DFT results

Formula  Symmetry  System  Method  Surface formation energy [J/m2]
SrTe2  I4/mcm, no. 140  (100)-oriented surface, 6.9-Å-thick slab  PET-MAD-S 1.6 (machine-learned potential)  0.44
OsBaF6  R-3, no. 148  (11-20)-oriented surface, 7.5-Å-thick slab  r2SCAN  0.25
Bi2PtNi  P-3m1, no. 164  (11-20)-oriented surface, 6.4-Å-thick slab  r2SCAN  0.80
GaNi2Ca  P6_3/mmc, no. 194  (11-20)-oriented surface, 10.2-Å-thick slab  PBEsol  1.46